r2SCAN meta-GGA predicts that a (100) film of Pd5Au7 (about 13 Å thick ({10-12} on the underlying hexagonal axes), with Ni for the outermost Au) has a theoretical band gap of 0.0 eV.

r2SCAN meta-GGA gives Fe_Ga in chalcopyrite GaAgS2 [I-42d, #122] (1 out of 8) a net spin moment of the cell of 5.001 μB and a largest spin moment on one atom of 3.669 μB.

GGA-PBEsol predicts that UCuO4 [P21/c] has a volume of 13 Å³ per atom.

r2SCAN meta-GGA predicts that Ni3Ca [R-3m, #166] has a volume of 14 Å³ per atom.

WC predicts that I substituting for S (6-fold site) in BaHfS3 [Cmmm] (1 in 18) has a theoretical widest gap near the Fermi level of 0.873 eV and a theoretical gap between filled and empty levels of 0.000 eV.

GW (G0W0 from r2SCAN) predicts that neutral v_Nb in NbOBr3 [P-42_1m, #113] (40 atoms per supercell) has a theoretical widest gap near the Fermi level of 2.486 eV and a theoretical gap between filled and empty levels of 2.486 eV.

r2SCAN meta-GGA predicts that Pt3Ca2Sb [R-3m, #166] has a density of states within about 0.4 eV of the Fermi level of 0.415 states/eV per atom.

r2SCAN meta-GGA gives the (001) surface plane of SnAuSb [P2_13, #198] (film thickness 10.0 Å) a mean distance to the nearest neighbour of 2.700 Å, a distance between the film's outermost nuclei of 7.963 Å and a shortest distance between two atoms of 2.655 Å.